With r2SCAN, we obtain for an O atom (bonded to 2 In and 1 Ga; to 3 In and 1 Ga without the defect; 3.92 Å from the defect) at interstitial H (charge -1; as a hydroxyl; nearest metals Ga at 2.4 Å, Ga at 2.4 Å, Zn at 2.5 Å, In at 3.1 Å and In at 3.2 Å) in InGaZnO₄ quenched into the amorphous state at 3 K ps⁻¹ (remark: such values missed their lab check; a learned potential made the glass; metals trap two of the electrons, and in HSE06 such forms are almost never as stable as charge +1; includes a lasting rearrangement of the glass; the sign means little, as η is near 1) a ¹⁷O quadrupolar coupling constant C_Q of 4.40 MHz and a η (EFG) of 0.97.